IrGaSn in I4/mmm, No. 139 by DFT-r2SCAN -> density of states at the Fermi level 0.34 per eV per atom
La3CuSi2 in Pnma by DFT-r2SCAN -> density of states at the Fermi level 0.48 per eV per atom
Ba3FeRu2O9 in P63mc by r2SCAN+U -> density of states at the Fermi level 0.17 per eV per atom
Mg2Pd2Bi in P4/mbm, No. 127 by DFT-r2SCAN -> density of states at the Fermi level 0.37 per eV per atom
MnCu3Au4 in Pmma by DFT-r2SCAN -> density of states at the Fermi level 0.28 per eV per atom
LaMg8Cu4 in I4/mmm by DFT-r2SCAN -> density of states at the Fermi level 0.55 per eV per atom
Rb2BaInAs2 in Pmc2_1, No. 26 by r2SCAN+rVV10 -> density of states at the Fermi level 0.23 per eV per atom
TiPd6Hg in P4/mmm, No. 123 by DFT-r2SCAN -> density of states at the Fermi level 0.70 per eV per atom
NbMnFe4 in F-43m, No. 216 by DFT-r2SCAN -> density of states at the Fermi level 0.43 per eV per atom
Mg3Ag2Sn in P4/mmm, No. 123 by DFT-r2SCAN -> density of states at the Fermi level 0.31 per eV per atom
Y2Ir4ZnSi3 in P-4m2, No. 115 by DFT-r2SCAN -> density of states at the Fermi level 0.65 per eV per atom
C14 ZrAl2 by DFT-r2SCAN -> density of states at the Fermi level 0.30 per eV per atom
Mg7Ag2Zn2 in Imm2, No. 44 by DFT-r2SCAN -> density of states at the Fermi level 0.34 per eV per atom
Hf2Cr4Zn3C3 in C2/c by DFT-r2SCAN -> density of states at the Fermi level 0.40 per eV per atom
La2Ir4ZnGe3 in P-4m2, No. 115 by DFT-r2SCAN -> density of states at the Fermi level 0.61 per eV per atom
SrPtSb-type BaPtAs by r2SCAN+rVV10 -> density of states at the Fermi level 0.55 per eV per atom